We ran PBEsol + Landauer transport on the asymmetric 61.9° (1 -5 5)/(-7 -1 1) Σ17 CSL boundary in CoSi2 (CaF2 structure) decorated with O interstitials (MLFF-screened site, rank 55 out of 77 counting from the most stable, areal solute concentration 0.99 atoms/nm²) (remark: the same calculation in r2SCAN missed its lab check on pure metals' clean boundaries; may depend on the cell's size; without spin, though a magnetic state lies lower; may not be converged) and found that its specific resistance added to the clean boundary's is 0.3 fΩ m², its specific resistance is 3.16 fΩ m², its mean electron reflection probability (incident from the (1 -5 5) grain) is 71.8 %, its mean electron reflection probability (incident from the (-7 -1 1) grain) is 71.6 % and its Landauer conductance per area is 0.2271 ×10¹⁵ S/m². When C at the Σ19 symmetric tilt GB with boundary plane (116) and tilt axis [1-10] in bcc Mo (at interstitial sites, 3.27 atoms nm⁻² of solute) is calculated with PBEsol + Landauer transport (remark: the same calculation in r2SCAN missed its lab check on pure metals' clean boundaries; may not be converged), the specific resistance added to the clean boundary's is 0.023 fΩ m², the specific resistance is 0.843 fΩ m², the mean electron reflection probability is 51.8 % and the Landauer conductance per area is 0.6142 ×10¹⁵ S/m². We ran r2SCAN + Landauer transport on C impurity at an interstitial site in the Σ75 asymmetric GB of fcc Rh, θ = 52.2°, (3 -4 0)/(2 -11 10) (MLFF-screened site, rank 3 out of 141 counting from the most stable, areal solute concentration 0.92 atoms/nm²) (remark: this method missed its lab check on pure metals' clean boundaries) and found that its specific resistance added to the clean boundary's is 0.014 fΩ m², its specific resistance is 0.428 fΩ m², its mean electron reflection probability (incident from the (3 -4 0) grain) is 50.2 %, its mean electron reflection probability (incident from the (2 -11 10) grain) is 49.6 % and its Landauer conductance per area is 1.166 ×10¹⁵ S/m². When H at the Σ5 (310)[001] symmetric tilt grain boundary of Cu (fcc) (at interstitial sites, 4.95 atoms nm⁻² of solute) is calculated with r2SCAN + Landauer transport (remark: this method missed its lab check on pure metals' clean boundaries; may not be converged), the specific resistance added to the clean boundary's is 0.114 fΩ m², the specific resistance is 0.267 fΩ m², the mean electron reflection probability is 23.4 % and the Landauer conductance per area is 0.8770 ×10¹⁵ S/m².